low-k organosilicate glass (SiCOH) with a 2:3 CH3:Si ratio (Si27C18O45H54 supercell), reaction Si-O + CH3OH → Si-OCH3 + H-O of one molecule with one Si-O bond, scission of a representative 1.62 Å bond, with 3 O and 1 C around the attacked silicon and 2 Si subtending 150° at the leaving oxygen / r2SCAN+rVV10 (remark: this method missed its lab check on reaction energies; the glass is a bond-switching model) / G(products) − G(reactants) at 25 °C with each gas at 1 bar: 0.73 eV / G(products) − G(reactants) at 400 °C with each gas at 1 bar: 1.37 eV / G(products) − G(reactants) at 900 °C with each gas at 1 bar: 2.16 eV
CH2-bridged OSG (SiCOH) with CH2 at 25% of the bridging sites (modeled as Si32C16O48H32), reaction Si-O + NH3 → Si-NH2 + H-O of one molecule with one Si-O bond, for one 1.62 Å Si–O bond selected for low product energy, attacked Si coordinated by 4 O, leaving O by 2 Si, Si–O–Si angle 131° / r2SCAN+rVV10 (remark: this method missed its lab check on reaction energies; the glass is a bond-switching model) / G(products) − G(reactants) at 25 °C with each gas at 1 bar: 0.64 eV / G(products) − G(reactants) at 400 °C with each gas at 1 bar: 1.21 eV / G(products) − G(reactants) at 900 °C with each gas at 1 bar: 1.90 eV
amorphous SiCN:H dielectric whose H atomic fraction is 39% (represented by Si36N22C28H54), reaction Si-CH3 + H2O → Si-OH + CH4 of one molecule with one Si-CH3 bond, scission of one 1.85 Å bond chosen for its low-energy product, with 2 N and 2 C around the attacked silicon and 3 H and 1 Si around the leaving carbon, whose other bonds lie 108°, 110° and 114° from it / r2SCAN+rVV10 (remark: this method missed its lab check on reaction energies; the glass is a bond-switching model) / reaction free energy ΔG (T = 25 °C, p = 1 bar for each gas, byproduct desorbed into the gas): -1.73 eV / reaction free energy ΔG (T = 400 °C, p = 1 bar for each gas, byproduct desorbed into the gas): -1.70 eV / reaction free energy ΔG (T = 900 °C, p = 1 bar for each gas, byproduct desorbed into the gas): -1.63 eV
reduced-density amorphous SiO2, reaction Si-O + H2O → Si-OH + H-O of one molecule with one Si-O bond, at one 1.63 Å bond selected for low transition-state and product energies, attacked Si coordinated by 4 O, leaving O by 2 Si, Si–O–Si angle 160° / r2SCAN+rVV10 (remark: this method missed its lab check on reaction energies; the glass is a bond-switching model) / G(products) − G(reactants) at 25 °C with each gas at 1 bar: -0.07 eV / G(products) − G(reactants) at 400 °C with each gas at 1 bar: 0.53 eV / G(products) − G(reactants) at 900 °C with each gas at 1 bar: 1.29 eV
non-crystalline SiC hydrogenated to 42 at.% H (cell formula Si40C44H60), reaction Si-H + HCl → Si-Cl + H2 of one molecule with one Si-H bond, H bound to 1 Si is displaced from Si with 1 H and 3 C ligands, at a single representative 1.51 Å bond / r2SCAN+rVV10 (remark: this method missed its lab check on reaction energies; the glass is a bond-switching model) / reaction free energy ΔG (T = 25 °C, p = 1 bar for each gas, byproduct desorbed into the gas): -0.18 eV / reaction free energy ΔG (T = 400 °C, p = 1 bar for each gas, byproduct desorbed into the gas): -0.07 eV / reaction free energy ΔG (T = 900 °C, p = 1 bar for each gas, byproduct desorbed into the gas): 0.04 eV
amorphous SiBCN containing 8 atomic percent hydrogen (modeled as Si28B24N54C8H10), reaction B-C + H2O → B-OH + H-C of one molecule with one B-C bond, local environment of one bond selected as typical: 1.61 Å long, 2 N and 1 C on the attacked B, 1 B and 3 Si on the outgoing C, whose other bonds lie at 102°, 110° and 132° to it / r2SCAN+rVV10 (remark: this method missed its lab check on reaction energies; the glass is a bond-switching model; this glass's gap and easiest reactions may be those of defects) / G(products) − G(reactants) at 25 °C with each gas at 1 bar: -0.45 eV / G(products) − G(reactants) at 400 °C with each gas at 1 bar: 0.20 eV / G(products) − G(reactants) at 900 °C with each gas at 1 bar: 1.03 eV
borophosphosilicate glass with three B and two P to 14 Si (modelled as Si28B6P4O75), reaction Si-O + HF → Si-F + H-O of one molecule with one Si-O bond, at one 1.63 Å bond picked for a low transition state, with the attacked Si bonded to 4 O, and the leaving O to 2 Si at an angle of 126° to the bond / r2SCAN+rVV10 (remark: this method missed its lab check on reaction energies; the glass is a bond-switching model) / G(products) − G(reactants) at 25 °C with each gas at 1 bar: 0.15 eV / G(products) − G(reactants) at 400 °C with each gas at 1 bar: 0.70 eV / G(products) − G(reactants) at 900 °C with each gas at 1 bar: 1.40 eV
amorphous SiOCN containing 11 atomic percent hydrogen (modeled as Si40O40N18C10H14), reaction Si-C + H2 → Si-H + H-C of one molecule with one Si-C bond, scission of one 1.98 Å bond chosen for its low-energy product, with 3 O and 1 C around the attacked silicon and 2 H and 2 Si around the leaving carbon, whose other bonds lie 101°, 102° and 140° from it / r2SCAN+rVV10 (remark: this method missed its lab check on reaction energies; the glass is a bond-switching model) / G(products) − G(reactants) at 25 °C with each gas at 1 bar: -1.57 eV / G(products) − G(reactants) at 400 °C with each gas at 1 bar: -1.13 eV / G(products) − G(reactants) at 900 °C with each gas at 1 bar: -0.53 eV